DFT results

monoclinic antimony oxychloride in P21/m / r²SCAN+rVV10 / theoretical band gap 2.5 eV
orthorhombic Pb2IBr2Cl in Pmc21 / r²SCAN+rVV10 / theoretical band gap 2.8 eV